Calculated properties

crystal, symmetry, theory, result
ErPtGa, Pnma, DFT-r2SCAN, EFG V_zz (Ga) 8.39 ×10²¹ V/m²; quadrupole asymmetry parameter for gallium 0.16; size of the Ga NMR quadrupolar coupling C_Q 34.7 MHz; frequency of the uppermost Ga NQR line 17.4 MHz
LiSn2F5, Cc, DFT-r2SCAN, EFG V_zz (Li) -0.089 ×10²¹ V/m²; quadrupole asymmetry parameter for lithium 0.21; size of the Li NMR quadrupolar coupling C_Q 0.087 MHz; frequency of the uppermost Li NQR line 0.044 MHz
GdYZr2Sb2, I4mm, r2SCAN+rVV10, EFG V_zz (Zr) -1.18 ×10²¹ V/m²; quadrupole asymmetry parameter for zirconium 0.21; size of the Zr NMR quadrupolar coupling C_Q 5.02 MHz; frequency of the uppermost Zr NQR line 1.49 MHz
SrPt2Sn2, P21/m, DFT-r2SCAN, EFG V_zz (Sr) 2.73 ×10²¹ V/m²; quadrupole asymmetry parameter for strontium 0.80; size of the Sr NMR quadrupolar coupling C_Q 20.1 MHz; frequency of the uppermost Sr NQR line 3.17 MHz
Cu2ZnSnSe2S2, Fmm2, DFT-r2SCAN, EFG V_zz (S) 10.1 ×10²¹ V/m²; quadrupole asymmetry parameter for sulfur 0.21; size of the S NMR quadrupolar coupling C_Q 16.9 MHz; frequency of the uppermost S NQR line 8.52 MHz
Sc4Ga2O, P21/m, DFT-r2SCAN, EFG V_zz (O) -0.29 ×10²¹ V/m²; quadrupole asymmetry parameter for oxygen 0.92; size of the O NMR quadrupolar coupling C_Q 0.178 MHz; frequency of the uppermost O NQR line 0.048 MHz
Ra2CmOsO6, Fm-3m, DFT-r2SCAN, EFG V_zz (Ra) 0.00 ×10²¹ V/m²; principal EFG component V_zz at the Cm nucleus 0.00 ×10²¹ V/m²; EFG V_zz (Os) 0.00 ×10²¹ V/m²; EFG V_zz (O) 5.41 ×10²¹ V/m²; quadrupole asymmetry parameter for oxygen 0.00; size of the O NMR quadrupolar coupling C_Q 3.35 MHz
Rb2AgHgF6, Fm-3m, DFT-r2SCAN, EFG V_zz (Rb) 0.01 ×10²¹ V/m²; EFG V_zz (Ag) 0.04 ×10²¹ V/m²; EFG V_zz (F) 13.2 ×10²¹ V/m²; quadrupole asymmetry parameter for fluorine 0.00
K3Mg2F7, I4/mmm, DFT-r2SCAN, EFG V_zz (Mg) -0.124 ×10²¹ V/m²; quadrupole asymmetry parameter for magnesium 0.00; size of the Mg NMR quadrupolar coupling C_Q 0.594 MHz; frequency of the uppermost Mg NQR line 0.178 MHz
Ca6SbO8, Fm-3m, DFT-r2SCAN, EFG V_zz (Ca) 2.28 ×10²¹ V/m²; quadrupole asymmetry parameter for calcium 0.52; size of the Ca NMR quadrupolar coupling C_Q 2.25 MHz; frequency of the uppermost Ca NQR line 0.469 MHz; EFG V_zz (Sb) 0.00 ×10²¹ V/m²
tungsten tetraboride, P63/mmc, DFT-r2SCAN, EFG V_zz (W) -14.6 ×10²¹ V/m²; quadrupole asymmetry parameter for tungsten 0.00
Sc6CuSe2, P-62m, DFT-r2SCAN, EFG V_zz (Cu) 6.39 ×10²¹ V/m²; quadrupole asymmetry parameter for copper 0.00; size of the Cu NMR quadrupolar coupling C_Q 34.0 MHz; frequency of the uppermost Cu NQR line 17.0 MHz; EFG V_zz (Se) -5.20 ×10²¹ V/m²; quadrupole asymmetry parameter for selenium 0.00
VP2O7, P21/c, r2SCAN+U, EFG V_zz (V) 8.44 ×10²¹ V/m²; quadrupole asymmetry parameter for vanadium 0.44; size of the V NMR quadrupolar coupling C_Q 10.6 MHz; frequency of the uppermost V NQR line 2.23 MHz
SrPdGeO5, C2/c, DFT-r2SCAN, EFG V_zz (Sr) 12.8 ×10²¹ V/m²; quadrupole asymmetry parameter for strontium 0.18; size of the Sr NMR quadrupolar coupling C_Q 94.7 MHz; frequency of the uppermost Sr NQR line 15.7 MHz; EFG V_zz (Ge) 2.62 ×10²¹ V/m²; quadrupole asymmetry parameter for germanium 0.10
La4Pt3Cu, Pm, DFT-r2SCAN, EFG V_zz (Cu) -4.82 ×10²¹ V/m²; quadrupole asymmetry parameter for copper 0.94; size of the Cu NMR quadrupolar coupling C_Q 25.6 MHz; frequency of the uppermost Cu NQR line 14.6 MHz
SrZnO2, Pna21, DFT-r2SCAN, EFG V_zz (Sr) -3.74 ×10²¹ V/m²; quadrupole asymmetry parameter for strontium 0.91; size of the Sr NMR quadrupolar coupling C_Q 27.6 MHz; frequency of the uppermost Sr NQR line 4.28 MHz; EFG V_zz (Zn) -2.10 ×10²¹ V/m²; quadrupole asymmetry parameter for zinc 0.26
K2SrInAs2, Pmc21, r2SCAN+rVV10, EFG V_zz (Sr) 6.91 ×10²¹ V/m²; quadrupole asymmetry parameter for strontium 0.15; size of the Sr NMR quadrupolar coupling C_Q 50.9 MHz; frequency of the uppermost Sr NQR line 8.47 MHz; EFG V_zz (In) -4.06 ×10²¹ V/m²; quadrupole asymmetry parameter for indium 0.89
MgMoF5, C2/c, r2SCAN+U, EFG V_zz (Mg) -2.36 ×10²¹ V/m²; quadrupole asymmetry parameter for magnesium 0.33; size of the Mg NMR quadrupolar coupling C_Q 11.3 MHz; frequency of the uppermost Mg NQR line 3.33 MHz; EFG V_zz (Mo) 9.27 ×10²¹ V/m²; quadrupole asymmetry parameter for molybdenum 0.49
Sr2Pd3CuZn4, P-4m2, DFT-r2SCAN, EFG V_zz (Sr) 0.65 ×10²¹ V/m²; quadrupole asymmetry parameter for strontium 0.78; size of the Sr NMR quadrupolar coupling C_Q 4.77 MHz; frequency of the uppermost Sr NQR line 0.754 MHz; EFG V_zz (Cu) 3.95 ×10²¹ V/m²; quadrupole asymmetry parameter for copper 0.00
LaNi2GaSn, P4/nmm, DFT-r2SCAN, EFG V_zz (La) 1.67 ×10²¹ V/m²; quadrupole asymmetry parameter for lanthanum 0.00; size of the La NMR quadrupolar coupling C_Q 8.30 MHz; frequency of the uppermost La NQR line 1.78 MHz; EFG V_zz (Ga) -0.44 ×10²¹ V/m²; quadrupole asymmetry parameter for gallium 0.00
Co4Ga, I4/m, DFT-r2SCAN, EFG V_zz (Co) 1.76 ×10²¹ V/m²; quadrupole asymmetry parameter for cobalt 0.67; size of the Co NMR quadrupolar coupling C_Q 17.9 MHz; frequency of the uppermost Co NQR line 3.64 MHz; EFG V_zz (Ga) -0.08 ×10²¹ V/m²; quadrupole asymmetry parameter for gallium 0.00
LaZnBi2, I4/mmm, r2SCAN+rVV10, EFG V_zz (La) 0.03 ×10²¹ V/m²; EFG V_zz (Zn) -1.42 ×10²¹ V/m²; quadrupole asymmetry parameter for zinc 0.00; size of the Zn NMR quadrupolar coupling C_Q 4.19 MHz; frequency of the uppermost Zn NQR line 1.26 MHz
AgCuP2S6, C2/c, DFT-r2SCAN, EFG V_zz (Ag) -7.46 ×10²¹ V/m²; quadrupole asymmetry parameter for silver 0.37; EFG V_zz (Cu) -2.47 ×10²¹ V/m²; quadrupole asymmetry parameter for copper 0.13; size of the Cu NMR quadrupolar coupling C_Q 13.1 MHz; frequency of the uppermost Cu NQR line 6.58 MHz
Er3CoSi3, C2/m, DFT-r2SCAN, EFG V_zz (Co) -4.84 ×10²¹ V/m²; quadrupole asymmetry parameter for cobalt 0.94; size of the Co NMR quadrupolar coupling C_Q 49.1 MHz; frequency of the uppermost Co NQR line 9.52 MHz